crystal & symmetry & system & method & remark & result \\
\hline
MnFe4Ni5 & P4/m & - & MEAM (force field) & - & volume 11.5 Å³ per atom \\
In$_{2}$ScPd$_{3}$ & P4/mmm, no. 123 & - & vdW-DF-cx & - & density of states within about 0.4 eV of the Fermi level 0.450 states/eV per atom \\
Ti$_{3}$MoCo$_{2}$ & - & (101) thin film, roughly 9 Å in thickness, a {310} face of the cubic parent, outermost cobalt substituted with iridium & r²SCAN & doubtful & work function 4.05 eV \\
Ti$_{2}$TaCo$_{7}$Pt$_{2}$ & P2/m, no. 10 & rhodium replacing cobalt (Rh$_{\mathrm{Co}}$) (next to 8 Co, 2 Ta and 2 Ti), on 1 of 14 sublattice sites & r²SCAN & - & lattice constant a 5.229 Å; lattice constant b 3.644 Å; lattice constant c 8.215 Å; mean distance from the doped site to its 12 nearest neighbours 2.589 Å; change in volume per atom 1.369 % \\